DFT results

We ran DD-PBE0 on V_O defect in amorphous In-Ga-Zn oxide, In/Ga/Zn = 5/1/3 (site-averaged, EF at the CBM, relative to ½O2) (remark: a learned potential made the glass; not checked against measurements; some of its traps are shallow in r2SCAN, and may ionise in a larger cell) and found that its formation energy (charge 0) is 3.44 eV.

We ran r²SCAN+rVV10 on monoclinic (P21/c) ZrO2 with Er on 12.5% of the cation sites and compensating vacancies on 3.12% of the O sites (stress-free, one quasi-random Zr28Er4O62 cell) (remark: not checked against measurements) and found that its shortest edge of the pseudocubic cell is 5.175 Å, its middle edge of the pseudocubic cell is 5.234 Å and its longest edge of the pseudocubic cell is 5.327 Å.

When gaseous HfOBr2 (name: dibromooxohafnium) is calculated with ωB97X-D3(BJ), the Hf-O distance is 1.739 Å, the Hf-Br distance (center to ligand) is 2.513 Å, the Br-Hf-Br angle is 126 degrees and the Br-Hf-O angle is 115 degrees.

When the gas-phase ion-pair formation e⁻ + AlMe(OSiMe3) → AlMe⁺ + OSiMe3⁻ + e⁻ is calculated with PBE0-D3(BJ)//ωB97X-D3(BJ) (remark: not checked against measurements), the thermochemical threshold energy at 0 K is 9.10 eV.

When manganese diffusing interstitially in β-SiC (path: the lowest for long-range travel, charge +2) is calculated with HSE (remark: not checked against measurements), the lowest principal value of the saddle's elastic dipole less the ground state's orientation average (positive if it expands the crystal) is -7.6 eV, the middle principal value of the saddle's elastic dipole less the ground state's orientation average (positive if it expands the crystal) is 9.5 eV and the highest principal value of the saddle's elastic dipole less the ground state's orientation average (positive if it expands the crystal) is 9.5 eV.

We ran HSE on Si on Hf's site next to a vacancy of O in HfZrO4 (space group Pc) (an ordered alloy, in its lowest form at each charge) (remark: its two charges lie on unlike sites or axes; not checked against measurements) and found that its transition level above valence band (+2/0) is 4.17 eV, its pressure coefficient of the transition level's height above the valence band (+2/0) is 25 meV/GPa and its pressure coefficient of the transition level's depth below the conduction band (+2/0) is -14 meV/GPa.

We ran r²SCAN+rVV10 on monoclinic (P21/c) Hf0.5Zr0.5O2 with La on 6.25% of the cation sites and compensating vacancies on 1.56% of the O sites (clamped to the polar phase's (111) plane at +3% biaxial strain, in its own lowest orientation, one quasi-random Hf15Zr15La2O63 cell) and found that its effective coordination number of La is 6.1, its mean bond length of La is 2.376 Å, its effective coordination number of Hf is 6.6, its mean bond length of Hf is 2.130 Å, its effective coordination number of Zr is 6.6 and its mean bond length of Zr is 2.143 Å.

We ran r²SCAN on HSE06 geometries on Au_Si in low quartz (SiO2) (charge 0, spin 1/2, about C1 symmetry, nucleus: O with 1 Si at 1.65 Å and 1 Au at 1.88 Å, with the most spin) (remark: the sign means little, as η is near 1) and found that its quadrupole coupling eQVzz/h of ¹⁷O is -7.52 MHz.

When a C atom (bonded to F, and to 3 Cu of the surface) of intact adsorbed CF on clean Cu(111) surface (adsorbed at an areal density of 1.14/nm²) is calculated with RPBE ΔSCF on r²SCAN+rVV10 geometries (remark: not checked against measurements), the core-level C 1s binding-energy shift (relative to C bonded to 4 H in gaseous CH4, after adding the adsorbate-free surface's work function) is -1.59 eV.

We ran PBE0-D3(BJ)//ωB97X-D3(BJ) on the gas-phase electron-impact dissociative ionization e + HfF3Cl → HfF3⁺ + Cl + 2e (remark: not checked against measurements) and found that its thermochemical threshold energy at 0 K is 13.28 eV.

We ran ωB97X-D3(BJ) on the transition state of the gas-phase silylation NiCp2 + SiH4 → Ni(SiH3)Cp + CpH (triplet path) and found that its magnitude of the imaginary frequency is 1354 cm-1, its Ni-H distance (additional bond between the two reactants) is 1.81 Å, its Ni-H Mayer bond order (additional bond between the two reactants) is 0.22, its total Hirshfeld charge on the first reactant's atoms is 0.10 e and its net spin population on the first reactant's atoms is 1.90.

We ran r²SCAN on InGaZnO4 (R3m) with Sn on 4% of the Ga sites (4.9×10²⁰ cm⁻³) (crystal with Ga and Zn in separate layers, periodic array of neutral dopants, at the undoped r2SCAN lattice, no spin-orbit coupling) (remark: not checked against measurements) and found that its Fermi level above the conduction band edge (undoped host with as many electrons in jellium) is 0.789 eV.